Simulation summary

Formula & Symmetry & System & Theory & Volume [Å³/atom] \\
\hline
Ti7NbN8 & C2/m & +1% uniaxial strain along [100] & PET-OMAD-S (machine-learned potential) & 9.5 \\
triclinic H$_{12}$CuPbN$_2$O$_6$ & P$\bar{1}$ & - & SevenNet-0+D3(BJ) (machine-learned potential) & 8.0 \\